First-principles data

According to r2SCAN+rVV10, a free-standing ZrO2 slab (parent phase: tetragonal P42/nmc, orientation: (101), cation layers: 6) (bare surfaces, (hkl) referred to 3.6 × 3.6 × 5.2 Å, 1 Y-for-Zr substitution and 1 H interstitial per 45 Å² cell, dopants in the second cation layer) (remark: this method missed its lab check; the doped film is only metastable with the dopants in the middle) has an yttrium segregation energy with respect to the slab center (negative values favor segregation) of -0.282 eV per Y.